Calculated properties

AlBN2 (11-20) surface [#156], 7.1 Å film; HSE06 hybrid DFT; computed band gap 3.58 eV
beta-yttrium disilicate (110) surface [#12], 10.8 Å film; DFT (PBE); ionization potential 6.30 eV
Si2CGe [R3m], Sb substituting for Si (3-fold site), 12.5% Sb; GFN1-xTB (tight binding); density of states within about 0.4 eV of the Fermi level 0.221 states/eV per atom
SbScSeTe2, atomically thin sheet; WC; ionization potential 5.20 eV
Ta2Zr (100) surface [#139], 8.4 Å film; DFT (PBEsol); surface energy 2.28 J/m²
wurtzite magnesium oxide [#186]; HSE06 hybrid DFT; computed band gap 5.08 eV [expt.: MgO (Fm-3m): band gap = 7.8 eV (direct)]
NbS2Te2W [#8], atomically thin sheet, 2 layers; rev-vdW-DF2 (remark: doubtful); work function 5.00 eV
ordered Sn0.2Ge0.8Se0.2Te0.8 [#160]; r2SCAN meta-GGA; lattice constant a 4.194 Å; lattice constant c 55.31 Å; density 5.905 g/cm³; mean distance to the nearest neighbour 2.816 Å; shortest distance between two atoms 2.809 Å